DFT results

Ca4Mn2O7 (Cmce)
functional: r2SCAN+U
calcium phonon band centre: 212 1/cm
manganese phonon band centre: 305 1/cm
oxygen phonon band centre: 393 1/cm